Computed values

At the r2SCAN level, the (101) surface of SrRhGa in P4/nmm (7.5 Å film) shows an E_surf of 1.0 J/m².